Formula; Space group; Method; Result
RaSrTe₂ (radium strontium telluride); #166; r²SCAN + spin-orbit coupling; "spin-orbit split-off energy 0.88 eV; energy separation of the spin-split valence bands 0.00 meV; valence-band spin-splitting strength α_v 0.00 eV Å; conduction-band spin splitting 0.00 meV; spin-splitting coefficient α_CB 0.00 eV Å"
Ca5Po4Se; Immm; DFT (r2SCAN); non-SOC r2SCAN band gap 1.68 eV
Zr3NbAl8; R3m; DFT (r2SCAN); "real part ε_1 of the complex permittivity for 633 nm light 3.8; Im(ε) at 633 nm 27"
TlMnInCl₄ (thallium manganese indium chloride); #11; r²SCAN+U+rVV10; "effective electron mass in the b direction 0.50 m_e; electron effective mass at 19° from the a axis 0.60 m_e; electron mass 19° off the ab-plane normal 0.77 m_e"
intermetallic Ca₂MgPt₂Ga₃; #8; DFT (r2SCAN); worst-axis ρ_0λ 30.1 ×10⁻¹⁶ Ω m²
CoGeTeO6; P-31c; r²SCAN+U; valence-band separation E_v1 − E_v2 within the VBM spin channel 0.00 eV
molybdenum oxytetrachloride; #2; r²SCAN+rVV10; "number of electrons in occupied 4d states per Mo atom 3.8; normalized first moment of the occupied Mo 4d projected density of states about the VBM -3.99 eV; number of electrons in occupied 2p states per O atom 4.3; normalized first moment of the occupied O 2p projected density of states about the VBM -3.67 eV; number of electrons in occupied 3p states per Cl atom 5.2; normalized first moment of the occupied Cl 3p projected density of states about the VBM -1.65 eV"
CaPtInSn; Cmc21; DFT (r2SCAN); ΔH_f -0.8 eV per atom
K₅VO₄F₂; #38; hybrid DFT (HSE06); "theoretical minimum vertical gap between the valence and conduction bands 5.59 eV; theoretical E_g (with SOC) 5.57 eV"
Cs₂CaTe₂ (cesium calcium telluride); #72; r²SCAN+rVV10 shifted to the HSE06 gap; "n (E ∥ a, λ = 589 nm) 2.10; refractive index n_b at 589 nm 2.08; index of refraction along c at a wavelength of 589 nm 2.12"
Ba₃CaPt₂O₉ (barium calcium platinum oxide); #164; DFT (r2SCAN); mean Pt spin magnetic moment including the spin polarization it induces 1 μ_B
ErV6Sn6; P6/mmm; DFT (r2SCAN); "number of electrons in occupied 5p states per Sn atom 2.9; centroid of the occupied Sn 5p PDOS (E_F = 0) -3.01 eV"